RPBE//rev-vdW-DF2 gives an adlayer of atomic Si on Si-terminated hexagonal MoSi2(10-11) (1.07 nm² cell) (remark: not checked against measurements) an integral formation energy per adsorbate at 0.9 nm⁻², SiH<sub>4</sub>(g)/H<sub>2</sub>(g) references of -0.40 eV, an integral formation energy per adsorbate at 3.7 nm⁻², SiH<sub>4</sub>(g)/H<sub>2</sub>(g) references of -0.26 eV, an integral formation energy per adsorbate at 5.6 nm⁻², SiH<sub>4</sub>(g)/H<sub>2</sub>(g) references of -0.12 eV, an integral formation energy per adsorbate at 7.5 nm⁻², SiH<sub>4</sub>(g)/H<sub>2</sub>(g) references of -0.02 eV, an integral formation energy per adsorbate at 9.4 nm⁻², SiH<sub>4</sub>(g)/H<sub>2</sub>(g) references of -0.02 eV and an integral formation energy per adsorbate at 11.2 nm⁻², SiH<sub>4</sub>(g)/H<sub>2</sub>(g) references of 0.00 eV.
optB88-vdW//rev-vdW-DF2 gives the molybdenum (321) surface with adsorbed CH<sub>3</sub>C (1.11 nm² cell) an integral formation energy per adsorbate at 0.9 nm⁻², CH<sub>4</sub>(g)/H<sub>2</sub>(g) references of 0.95 eV, an integral formation energy per adsorbate at 2.7 nm⁻², CH<sub>4</sub>(g)/H<sub>2</sub>(g) references of 0.89 eV, an integral formation energy per adsorbate at 4.5 nm⁻², CH<sub>4</sub>(g)/H<sub>2</sub>(g) references of 0.88 eV, an integral formation energy per adsorbate at 5.4 nm⁻², CH<sub>4</sub>(g)/H<sub>2</sub>(g) references of 0.88 eV, an integral formation energy per adsorbate at 7.2 nm⁻², CH<sub>4</sub>(g)/H<sub>2</sub>(g) references of 1.01 eV and an integral formation energy per adsorbate at 9.0 nm⁻², CH<sub>4</sub>(g)/H<sub>2</sub>(g) references of 1.23 eV.
RPBE//rev-vdW-DF2 predicts that an adlayer of atomic I on Al-terminated γ-TiAl(110) (1.37 nm² cell) (remark: not checked against measurements) has an adlayer formation energy per adsorbate at 0.7/nm², with gas-phase I2 as the reference state of -1.19 eV, an adlayer formation energy per adsorbate at 2.2/nm², with gas-phase I2 as the reference state of -1.17 eV and an adlayer formation energy per adsorbate at 3.7/nm², with gas-phase I2 as the reference state of -1.13 eV.
r2SCAN+rVV10//rev-vdW-DF2 predicts that the tungsten (110) surface with adsorbed NH<sub>2</sub> (1.14 nm² cell) has an integral formation energy per adsorbate at 0.9 nm⁻², NH<sub>3</sub>(g)/H<sub>2</sub>(g) references of -1.45 eV, an integral formation energy per adsorbate at 3.5 nm⁻², NH<sub>3</sub>(g)/H<sub>2</sub>(g) references of -1.46 eV, an integral formation energy per adsorbate at 5.3 nm⁻², NH<sub>3</sub>(g)/H<sub>2</sub>(g) references of -1.42 eV, an integral formation energy per adsorbate at 7.0 nm⁻², NH<sub>3</sub>(g)/H<sub>2</sub>(g) references of -1.42 eV, an integral formation energy per adsorbate at 7.9 nm⁻², NH<sub>3</sub>(g)/H<sub>2</sub>(g) references of -1.30 eV and an integral formation energy per adsorbate at 8.8 nm⁻², NH<sub>3</sub>(g)/H<sub>2</sub>(g) references of -1.20 eV.
RPBE//rev-vdW-DF2 gives an adlayer of MeCp on Hf/N-terminated HfN(100) (1.54 nm² cell) (remark: not checked against measurements; the program warned about an electronic state) an integral formation energy per adsorbate at 3.9 nm⁻², CH<sub>4</sub>(g)/H<sub>2</sub>(g) references of 7.25 eV and an integral formation energy per adsorbate at 4.5 nm⁻², CH<sub>4</sub>(g)/H<sub>2</sub>(g) references of 7.56 eV.
optB88-vdW//rev-vdW-DF2 gives an adlayer of SiCl on Si/Ti-terminated C54-TiSi2(131) (axes a < b < c) (1.11 nm² cell) (remark: not checked against measurements; at best metastable in rev-vdW-DF2) a mean formation energy per adsorbate at 0.9 per nm², referenced to SiH<sub>4</sub>(g), HCl(g) and H<sub>2</sub>(g) of -1.75 eV and a mean formation energy per adsorbate at 10.9 per nm², referenced to SiH<sub>4</sub>(g), HCl(g) and H<sub>2</sub>(g) of -1.01 eV.
rev-vdW-DF2 gives an adlayer of ZrCp on Si-terminated ZrSi2(021) (axes c < a < b) (1.53 nm² cell) (remark: not checked against measurements) an average formation energy per adsorbate at a coverage of 5.2 nm⁻², relative to bulk Zr and gas-phase CH<sub>4</sub> and H<sub>2</sub> of 4.12 eV.
optB88-vdW//rev-vdW-DF2 gives O/Al<sub>3</sub>Ta(110) adlayer system with atomic O on the Al termination (1.4 nm² cell) (remark: not checked against measurements; the surface itself rearranges; at best metastable in rev-vdW-DF2; lies above a mixture of thinner and denser layers in rev-vdW-DF2; may be far too high, as forms that rebuild the surface were set aside) an adlayer formation energy per adsorbate at 18.6/nm², with gas-phase O<sub>2</sub> as the reference state of -4.34 eV and an adlayer formation energy per adsorbate at 19.4/nm², with gas-phase O<sub>2</sub> as the reference state of -4.33 eV.
RPBE//rev-vdW-DF2 predicts that Cl adlayer on the mixed Ni/Si-terminated NiSi(111) surface (1.16 nm² cell) (remark: not checked against measurements) has an adlayer formation energy per adsorbate at 0.9/nm², with gas-phase Cl<sub>2</sub> as the reference state of -2.15 eV, an adlayer formation energy per adsorbate at 3.5/nm², with gas-phase Cl<sub>2</sub> as the reference state of -1.98 eV, an adlayer formation energy per adsorbate at 5.2/nm², with gas-phase Cl<sub>2</sub> as the reference state of -1.82 eV, an adlayer formation energy per adsorbate at 6.9/nm², with gas-phase Cl<sub>2</sub> as the reference state of -1.64 eV, an adlayer formation energy per adsorbate at 8.6/nm², with gas-phase Cl<sub>2</sub> as the reference state of -1.44 eV and an adlayer formation energy per adsorbate at 10.4/nm², with gas-phase Cl<sub>2</sub> as the reference state of -1.25 eV.
r2SCAN+rVV10//rev-vdW-DF2 predicts that the ruthenium (0001) surface with adsorbed NH (1.02 nm² cell) has an integral formation energy per adsorbate at 1.0 nm⁻², NH<sub>3</sub>(g)/H<sub>2</sub>(g) references of -0.86 eV, an integral formation energy per adsorbate at 3.9 nm⁻², NH<sub>3</sub>(g)/H<sub>2</sub>(g) references of -0.76 eV, an integral formation energy per adsorbate at 5.9 nm⁻², NH<sub>3</sub>(g)/H<sub>2</sub>(g) references of -0.60 eV, an integral formation energy per adsorbate at 7.9 nm⁻², NH<sub>3</sub>(g)/H<sub>2</sub>(g) references of -0.53 eV, an integral formation energy per adsorbate at 9.8 nm⁻², NH<sub>3</sub>(g)/H<sub>2</sub>(g) references of -0.45 eV and an integral formation energy per adsorbate at 11.8 nm⁻², NH<sub>3</sub>(g)/H<sub>2</sub>(g) references of -0.31 eV.
r2SCAN+rVV10//rev-vdW-DF2 gives the CH<sub>3</sub>CH(CH<sub>3</sub>)O-covered Si-terminated TiSi(210) surface (cell axes b < c < a) (0.97 nm² cell) (remark: not checked against measurements; the surface itself rearranges) a mean formation energy per adsorbate at 6.2 per nm², referenced to CH<sub>4</sub>(g), H<sub>2</sub>O(g) and H<sub>2</sub>(g) of 1.65 eV.
optB88-vdW//rev-vdW-DF2 gives an adlayer of atomic Br on Si-terminated Mo3Si(110) (1.35 nm² cell) (remark: not checked against measurements) an adlayer formation energy per adsorbate at 0.7/nm², with gas-phase Br<sub>2</sub> as the reference state of -1.71 eV, an adlayer formation energy per adsorbate at 3.0/nm², with gas-phase Br<sub>2</sub> as the reference state of -1.73 eV, an adlayer formation energy per adsorbate at 4.4/nm², with gas-phase Br<sub>2</sub> as the reference state of -1.74 eV, an adlayer formation energy per adsorbate at 5.9/nm², with gas-phase Br<sub>2</sub> as the reference state of -1.76 eV, an adlayer formation energy per adsorbate at 7.4/nm², with gas-phase Br<sub>2</sub> as the reference state of -1.66 eV and an adlayer formation energy per adsorbate at 8.9/nm², with gas-phase Br<sub>2</sub> as the reference state of -1.50 eV.
optB88-vdW//rev-vdW-DF2 predicts that I/CoSi<sub>2</sub>(111) adlayer system with atomic I on the Si termination (1.12 nm² cell) (remark: not checked against measurements) has an adlayer formation energy per adsorbate at 6.3/nm², with gas-phase I2 as the reference state of -1.19 eV, an adlayer formation energy per adsorbate at 7.2/nm², with gas-phase I2 as the reference state of -1.13 eV and an adlayer formation energy per adsorbate at 8.1/nm², with gas-phase I2 as the reference state of -1.09 eV.
r2SCAN+rVV10//rev-vdW-DF2 predicts that atomic F adlayer on Pt(111) (1.29 nm² cell) has an adlayer formation energy per adsorbate at 14.8/nm², with gas-phase F<sub>2</sub> as the reference state of -1.93 eV, an adlayer formation energy per adsorbate at 17.1/nm², with gas-phase F<sub>2</sub> as the reference state of -1.66 eV and an adlayer formation energy per adsorbate at 17.9/nm², with gas-phase F<sub>2</sub> as the reference state of -1.57 eV.
r2SCAN+rVV10//rev-vdW-DF2 gives an adlayer of atomic Mo on Mo/N-terminated β-Mo2N(001) (1.08 nm² cell) (remark: not checked against measurements; at best metastable in rev-vdW-DF2; lies above a mixture of thinner and denser layers in rev-vdW-DF2) an E<sub>form</sub> per adsorbate (mean, 11.1 nm⁻², μ_Mo = bulk Mo) of 0.91 eV.
r2SCAN+rVV10//rev-vdW-DF2 predicts that Br/Mo<sub>5</sub>Si<sub>3</sub>(110) adlayer system with atomic Br on the Si termination (1.01 nm² cell) (remark: not checked against measurements) has an adlayer formation energy per adsorbate at 1.0/nm², with gas-phase Br<sub>2</sub> as the reference state of -2.39 eV, an adlayer formation energy per adsorbate at 2.0/nm², with gas-phase Br<sub>2</sub> as the reference state of -2.37 eV, an adlayer formation energy per adsorbate at 3.0/nm², with gas-phase Br<sub>2</sub> as the reference state of -2.34 eV, an adlayer formation energy per adsorbate at 5.0/nm², with gas-phase Br<sub>2</sub> as the reference state of -2.11 eV, an adlayer formation energy per adsorbate at 6.0/nm², with gas-phase Br<sub>2</sub> as the reference state of -2.04 eV and an adlayer formation energy per adsorbate at 7.0/nm², with gas-phase Br<sub>2</sub> as the reference state of -1.94 eV.
rev-vdW-DF2 predicts that Cl adlayer on IrSi(011) with Si termination, indexed with b < a < c (1.57 nm² cell) (remark: not checked against measurements) has an adlayer formation energy per adsorbate at 0.6/nm², with gas-phase Cl<sub>2</sub> as the reference state of -2.23 eV, an adlayer formation energy per adsorbate at 2.5/nm², with gas-phase Cl<sub>2</sub> as the reference state of -2.23 eV, an adlayer formation energy per adsorbate at 5.1/nm², with gas-phase Cl<sub>2</sub> as the reference state of -2.18 eV, an adlayer formation energy per adsorbate at 6.4/nm², with gas-phase Cl<sub>2</sub> as the reference state of -2.02 eV, an adlayer formation energy per adsorbate at 7.6/nm², with gas-phase Cl<sub>2</sub> as the reference state of -1.93 eV and an adlayer formation energy per adsorbate at 8.9/nm², with gas-phase Cl<sub>2</sub> as the reference state of -1.82 eV.
RPBE//rev-vdW-DF2 predicts that an adlayer of CH3O on Al/Ni-terminated NiAl(110) (0.94 nm² cell) (remark: not checked against measurements; the surface itself rearranges) has a mean formation energy per adsorbate at 8.5 per nm², referenced to CH<sub>4</sub>(g), H<sub>2</sub>O(g) and H<sub>2</sub>(g) of 1.11 eV and a mean formation energy per adsorbate at 9.6 per nm², referenced to CH<sub>4</sub>(g), H<sub>2</sub>O(g) and H<sub>2</sub>(g) of 1.24 eV.
optB88-vdW//rev-vdW-DF2 predicts that an adlayer of SiH on Ru/Si-terminated CsCl-type RuSi(110) (0.97 nm² cell) (remark: not checked against measurements) has an integral formation energy per adsorbate at 1.0 nm⁻², SiH<sub>4</sub>(g)/H<sub>2</sub>(g) references of -0.33 eV, an integral formation energy per adsorbate at 4.1 nm⁻², SiH<sub>4</sub>(g)/H<sub>2</sub>(g) references of -0.51 eV and an integral formation energy per adsorbate at 8.2 nm⁻², SiH<sub>4</sub>(g)/H<sub>2</sub>(g) references of -0.51 eV.
rev-vdW-DF2 gives the iridium (211) surface with adsorbed CN (1.09 nm² cell) a mean formation energy per adsorbate at 9.1 per nm², referenced to CH<sub>4</sub>(g), NH<sub>3</sub>(g) and H<sub>2</sub>(g) of 2.38 eV and a mean formation energy per adsorbate at 11.0 per nm², referenced to CH<sub>4</sub>(g), NH<sub>3</sub>(g) and H<sub>2</sub>(g) of 2.61 eV.
r2SCAN+rVV10//rev-vdW-DF2 gives CH adlayer on the Si/Ti-terminated Ti<sub>5</sub>Si<sub>3</sub>(0001) surface (1.44 nm² cell) (remark: not checked against measurements; run without spin, with rev-vdW-DF2's change with spin added; the program warned about an electronic state) an integral formation energy per adsorbate at 0.7 nm⁻², CH<sub>4</sub>(g)/H<sub>2</sub>(g) references of 0.35 eV, an integral formation energy per adsorbate at 2.8 nm⁻², CH<sub>4</sub>(g)/H<sub>2</sub>(g) references of 0.53 eV, an integral formation energy per adsorbate at 4.2 nm⁻², CH<sub>4</sub>(g)/H<sub>2</sub>(g) references of 0.72 eV, an integral formation energy per adsorbate at 6.3 nm⁻², CH<sub>4</sub>(g)/H<sub>2</sub>(g) references of 0.95 eV and an integral formation energy per adsorbate at 8.3 nm⁻², CH<sub>4</sub>(g)/H<sub>2</sub>(g) references of 1.17 eV.
r2SCAN+rVV10//rev-vdW-DF2 predicts that an adlayer of BH on Rh(111) (1.01 nm² cell) (remark: the slab's lower magnetic state isn't used) has an integral formation energy per adsorbate at 15.9 nm⁻², BH<sub>3</sub>(g)/H<sub>2</sub>(g) references of -2.00 eV, an integral formation energy per adsorbate at 17.9 nm⁻², BH<sub>3</sub>(g)/H<sub>2</sub>(g) references of -1.80 eV, an integral formation energy per adsorbate at 19.9 nm⁻², BH<sub>3</sub>(g)/H<sub>2</sub>(g) references of -1.64 eV and an integral formation energy per adsorbate at 23.8 nm⁻², BH<sub>3</sub>(g)/H<sub>2</sub>(g) references of -1.33 eV.
rev-vdW-DF2 predicts that an adlayer of atomic Br on Si-terminated NbSi2(10-12) (1.53 nm² cell) (remark: not checked against measurements; the surface itself rearranges; at best metastable in rev-vdW-DF2; may be far too high, as forms that rebuild the surface were set aside) has an adlayer formation energy per adsorbate at 11.1/nm², with gas-phase Br<sub>2</sub> as the reference state of -1.25 eV and an adlayer formation energy per adsorbate at 11.7/nm², with gas-phase Br<sub>2</sub> as the reference state of -1.10 eV.
optB88-vdW//rev-vdW-DF2 predicts that an adlayer of SiH3 on Ni-terminated δ-Ni2Si(100) (axes b < a < c) (1.05 nm² cell) (remark: not checked against measurements) has an integral formation energy per adsorbate at 7.6 nm⁻², SiH<sub>4</sub>(g)/H<sub>2</sub>(g) references of -0.68 eV.
RPBE//rev-vdW-DF2 gives (CH<sub>3</sub>)<sub>3</sub>CN adlayer on the Si-terminated TaSi<sub>2</sub> (10-12) facet (1.53 nm² cell) (remark: not checked against measurements; the surface itself rearranges; may be far too high, as forms that rebuild the surface were set aside) a mean formation energy per adsorbate at 4.6 per nm², referenced to CH<sub>4</sub>(g), NH<sub>3</sub>(g) and H<sub>2</sub>(g) of 5.08 eV.
rev-vdW-DF2 gives the copper (111) surface with adsorbed CH (0.9 nm² cell) (remark: the surface itself rearranges; at best metastable in rev-vdW-DF2) an integral formation energy per adsorbate at 8.9 nm⁻², CH<sub>4</sub>(g)/H<sub>2</sub>(g) references of 2.52 eV.
rev-vdW-DF2 gives an ε-TaN(10-11) slab with a layer of F adatoms on its N-terminated surface (1.12 nm² cell) (remark: not checked against measurements; the surface itself rearranges; at best metastable in rev-vdW-DF2; lies above a mixture of thinner and denser layers in rev-vdW-DF2) an adlayer formation energy per adsorbate at 16.1/nm², with gas-phase F<sub>2</sub> as the reference state of -3.91 eV.
RPBE//rev-vdW-DF2 predicts that I adlayer on PtSi(011) with Si termination, indexed with b < a < c (1.58 nm² cell) (remark: not checked against measurements) has an adlayer formation energy per adsorbate at 0.6/nm², with gas-phase I2 as the reference state of -1.32 eV, an adlayer formation energy per adsorbate at 2.5/nm², with gas-phase I2 as the reference state of -1.31 eV, an adlayer formation energy per adsorbate at 3.8/nm², with gas-phase I2 as the reference state of -1.30 eV, an adlayer formation energy per adsorbate at 5.1/nm², with gas-phase I2 as the reference state of -1.27 eV, an adlayer formation energy per adsorbate at 5.7/nm², with gas-phase I2 as the reference state of -1.06 eV and an adlayer formation energy per adsorbate at 6.3/nm², with gas-phase I2 as the reference state of -0.90 eV.
RPBE//rev-vdW-DF2 gives Ni/NiSi<sub>2</sub>(111) adlayer system with atomic Ni on the Si termination (1.15 nm² cell) (remark: not checked against measurements; the surface itself rearranges; may be far too high, as forms that rebuild the surface were set aside) an E<sub>form</sub> per adsorbate (mean, 23.4 nm⁻², μ_Ni = bulk Ni) of -0.07 eV.
rev-vdW-DF2 gives an atomic bromine adsorbate layer on the Sc/Si-terminated ScSi(010) slab (bulk cell with c < a < b) (1.16 nm² cell) (remark: not checked against measurements; the program warned about an electronic state) an adlayer formation energy per adsorbate at 7.7/nm², with gas-phase Br<sub>2</sub> as the reference state of -2.52 eV and an adlayer formation energy per adsorbate at 8.6/nm², with gas-phase Br<sub>2</sub> as the reference state of -2.33 eV.
RPBE//rev-vdW-DF2 predicts that N(CH<sub>3</sub>)<sub>2</sub> adlayer on the Al-terminated RuAl (100) facet (1.07 nm² cell) (remark: not checked against measurements) has a mean formation energy per adsorbate at 0.9 per nm², referenced to CH<sub>4</sub>(g), NH<sub>3</sub>(g) and H<sub>2</sub>(g) of 1.80 eV, a mean formation energy per adsorbate at 1.9 per nm², referenced to CH<sub>4</sub>(g), NH<sub>3</sub>(g) and H<sub>2</sub>(g) of 1.79 eV, a mean formation energy per adsorbate at 2.8 per nm², referenced to CH<sub>4</sub>(g), NH<sub>3</sub>(g) and H<sub>2</sub>(g) of 1.78 eV, a mean formation energy per adsorbate at 3.7 per nm², referenced to CH<sub>4</sub>(g), NH<sub>3</sub>(g) and H<sub>2</sub>(g) of 1.96 eV, a mean formation energy per adsorbate at 4.7 per nm², referenced to CH<sub>4</sub>(g), NH<sub>3</sub>(g) and H<sub>2</sub>(g) of 2.11 eV and a mean formation energy per adsorbate at 5.6 per nm², referenced to CH<sub>4</sub>(g), NH<sub>3</sub>(g) and H<sub>2</sub>(g) of 2.56 eV.
rev-vdW-DF2 gives NH adlayer on the N/Ti-terminated TiN(100) surface (1.07 nm² cell) (remark: not checked against measurements) an integral formation energy per adsorbate at 0.9 nm⁻², NH<sub>3</sub>(g)/H<sub>2</sub>(g) references of 0.63 eV and an integral formation energy per adsorbate at 3.7 nm⁻², NH<sub>3</sub>(g)/H<sub>2</sub>(g) references of 0.72 eV.